MgZnPb2Br8 in C2/m
functional: SevenNet-l3i5+D3(BJ) (machine-learned potential)
Voigt–Reuss–Hill shear modulus: 8.86 GPa
aggregate Young's modulus Y (VRH): 22.69 GPa
largest normal-mode wavenumber at the simulation cell's Brillouin-zone center: 206.8 cm^-1
alloy formation enthalpy from the P2/m parent compounds MgPbBr4 and ZnPbBr4: -0.002 meV/atom
VRH Poisson's ratio: 0.280

tetragonal CuNiSb in P4/nmm, #129
functional: PET-OMat-S (machine-learned potential)
Voigt–Reuss–Hill shear modulus: 40.20 GPa
aggregate Young's modulus Y (VRH): 106.5 GPa
elastic stiffness constant C11: 145.4 GPa
elastic stiffness constant C12: 53.77 GPa
elastic stiffness constant C13: 83.84 GPa
elastic stiffness constant C33: 200.9 GPa

rhombohedral AlIn2N4Sc in R-3m, #166
functional: PET-OMat-S+D3(BJ) (machine-learned potential)
Voigt–Reuss–Hill shear modulus: 112.3 GPa
aggregate Young's modulus Y (VRH): 282.0 GPa
elastic stiffness constant C11: 352.8 GPa
elastic stiffness constant C12: 128.7 GPa
elastic stiffness constant C13: 93.76 GPa
elastic stiffness constant C33: 396.2 GPa

monoclinic CdHg2MgSeTe3 in Cm, #8
functional: MACE-MPA-0+D3(BJ) (machine-learned potential)
Voigt–Reuss–Hill shear modulus: 11.91 GPa
aggregate Young's modulus Y (VRH): 32.52 GPa
largest normal-mode wavenumber at the simulation cell's Brillouin-zone center: 257.3 cm^-1
alloy formation enthalpy from the Cm parent compounds MgCd3SeTe3 and MgHg3SeTe3: -1.801 meV/atom
VRH Poisson's ratio: 0.365
isotropic aggregate VP: 2.993 km s⁻¹

rhombohedral C3Ga2Hf5 in R-3m, #166
functional: PET-OMAD-S (machine-learned potential)
Voigt–Reuss–Hill shear modulus: 101.5 GPa
aggregate Young's modulus Y (VRH): 246.4 GPa
elastic stiffness constant C11: 288.6 GPa
elastic stiffness constant C12: 79.50 GPa
elastic stiffness constant C13: 80.37 GPa
elastic stiffness constant C33: 238.8 GPa

Ga2AlB3N2Sb4 in Cm
functional: PET-MAD-S 1.6 (machine-learned potential)
Voigt–Reuss–Hill shear modulus: 34.11 GPa
aggregate Young's modulus Y (VRH): 89.79 GPa
VRH Poisson's ratio: 0.316
isotropic aggregate VP: 4.790 km s⁻¹
transverse wave speed cT in a polycrystalline solid: 2.485 km s⁻¹
Debye temperature from elastic wave velocities: 316.6 K

Al7GaC2O8 in Cm
functional: GGA-PBEsol
Voigt–Reuss–Hill shear modulus: 64.29 GPa
aggregate Young's modulus Y (VRH): 164.8 GPa
largest normal-mode wavenumber at the simulation cell's Brillouin-zone center: 883.1 cm^-1
alloy formation enthalpy from the Cmc21 parent compounds Al4CO4 and Ga4CO4: 1.523 meV/atom
VRH Poisson's ratio: 0.281
isotropic aggregate VP: 8.392 km s⁻¹

triclinic BrClI4 in P1, #1
functional: PET-OMAD-S+D3(BJ) (machine-learned potential)
Voigt–Reuss–Hill shear modulus: 5.99 GPa
aggregate Young's modulus Y (VRH): 15.50 GPa
largest normal-mode wavenumber at the simulation cell's Brillouin-zone center: 300.3 cm^-1
alloy formation enthalpy from the P1 parent compounds I2Br and I2Cl: 1.071 meV/atom
VRH Poisson's ratio: 0.293

tetragonal NNbTa in P4/nmm, #129
functional: MACE-MPA-0 (machine-learned potential)
Voigt–Reuss–Hill shear modulus: 73.99 GPa
aggregate Young's modulus Y (VRH): 205.4 GPa
elastic stiffness constant C11: 402.1 GPa
elastic stiffness constant C12: 268.0 GPa
elastic stiffness constant C13: 227.7 GPa
elastic stiffness constant C33: 495.4 GPa

hexagonal AgAl2AuTi2 in P-6m2, #187
functional: EAM (force field)
Voigt–Reuss–Hill shear modulus: 23.89 GPa
aggregate Young's modulus Y (VRH): 66.12 GPa
elastic stiffness constant C11: 140.7 GPa
elastic stiffness constant C12: 82.81 GPa
elastic stiffness constant C13: 57.83 GPa
elastic stiffness constant C33: 177.4 GPa

tetragonal AgCdCuGeTe4 in I-4, #82
functional: LDA
Voigt–Reuss–Hill shear modulus: 16.84 GPa
aggregate Young's modulus Y (VRH): 45.82 GPa
largest normal-mode wavenumber at the simulation cell's Brillouin-zone center: 223.5 cm^-1
alloy formation enthalpy from the I-42m parent compounds Cu2CdGeTe4 and Ag2CdGeTe4: -1.728 meV/atom
VRH Poisson's ratio: 0.361
isotropic aggregate VP: 3.545 km s⁻¹

tetragonal AlW2 in I4/mcm, #140
functional: PET-MAD-S 1.6 (machine-learned potential)
Voigt–Reuss–Hill shear modulus: 126.1 GPa
aggregate Young's modulus Y (VRH): 318.9 GPa
elastic stiffness constant C11: 351.5 GPa
elastic stiffness constant C12: 201.7 GPa
elastic stiffness constant C13: 119.7 GPa
elastic stiffness constant C33: 440.2 GPa